First-principles data

Calculations on AgCu$_{2}$PSe$_{4}$(101) (I-42m) with r2SCAN yield a γ$_{surf}$ of 0.3 J m⁻².

Calculations on the (31-3) surface of AgCd2GaSe4 (Cm) with r²SCAN+rVV10 yield a γ$_{surf}$ of 0.4 J m⁻².

With r2SCAN, we obtain for BaGe$_{3}$SiO$_{9}$(10-11) (P-6c2) (remark: perhaps lowered by a distortion) a γ$_{surf}$ of 1.1 J m⁻².

Calculations on BaZr(AsO$_{4}$)$_{2}$(101) (C2/m) with r²SCAN+rVV10 yield a γ$_{surf}$ of 0.7 J m⁻².

Calculations on Mn$_{2}$Al$_{2}$Sb(20-1) (C2/m) with r2SCAN (remark: perhaps lowered by a distortion) yield a γ$_{surf}$ of 0.8 J m⁻².

Calculations on Zr$_{3}$Sn$_{2}$(100) (P4/mbm) with r2SCAN yield a γ$_{surf}$ of 1.6 J m⁻².

With r²SCAN+rVV10, we obtain for InAlSe$_{3}$(11-20) (P6$_{1}$) a γ$_{surf}$ of 0.5 J m⁻².

Calculations on the (102) surface of PtS (P42/mmc) with r2SCAN (remark: may be polar) yield a γ$_{surf}$ of 1.2 J m⁻².

With r2SCAN, we obtain for a (010) slab of Bi$_{14}$O$_{20}$(SO$_{4}$) (Cm) a γ$_{surf}$ of 0.6 J m⁻².

Calculations on Ag$_{8}$BiGa$_{7}$O$_{16}$(-111) (P1) with r2SCAN (remark: may be polar) yield a γ$_{surf}$ of 0.8 J m⁻².

With r2SCAN, we obtain for AgCd$_{2}$InS$_{4}$(110) (Pmn2$_{1}$) a γ$_{surf}$ of 0.3 J m⁻².

With r2SCAN, we obtain for Fe$_{4}$Zn(001) (Fmmm) a γ$_{surf}$ of 1.7 J m⁻².

With r2SCAN, we obtain for the (1-12) surface of Zr7N8 (P-1) a γ$_{surf}$ of 1.4 J m⁻².

Calculations on HfZr$_{3}$O(111) (Pm-3m) with r²SCAN+rVV10 yield a γ$_{surf}$ of 2.1 J m⁻².

With r2SCAN, we obtain for BaPb$_{7}$Zr$_{4}$Ti$_{4}$O$_{24}$(113) (Fmm2) a γ$_{surf}$ of 1.1 J m⁻².

Calculations on the (20-23) surface of NdAgSn (P63mc) with r²SCAN+rVV10 yield a γ$_{surf}$ of 1.3 J m⁻².

With r²SCAN+rVV10, we obtain for LiRhGe$_{4}$(110) (I4/mcm) a γ$_{surf}$ of 1.0 J m⁻².

Calculations on Al$_{4}$SnSb$_{2}$Te(101) (I-42m) with r²SCAN+rVV10 yield a γ$_{surf}$ of 0.8 J m⁻².

With r2SCAN, we obtain for a (11-21) slab of TmCo6Si4 (P-6m2, no. 187) a γ$_{surf}$ of 2.3 J m⁻².

With r2SCAN, we obtain for LiNbO3-type LiTaO$_{3}$(02-21) a γ$_{surf}$ of 1.4 J m⁻².

Calculations on LiAlS$_{2}$(011) (Pna2$_{1}$) with r²SCAN+rVV10 yield a γ$_{surf}$ of 0.8 J m⁻².

Calculations on PrNi$_{2}$Ge$_{2}$(103) (I4/mmm) (no spin) with r2SCAN yield a γ$_{surf}$ of 1.1 J m⁻².

Calculations on CuHg$_{2}$AlSe$_{4}$(102) (I-4) with r²SCAN+rVV10 (remark: may be polar) yield a γ$_{surf}$ of 0.6 J m⁻².

Calculations on Cu$_{2}$SnSe$_{2}$S(001) (Cmc2$_{1}$) with r2SCAN yield a γ$_{surf}$ of 0.3 J m⁻².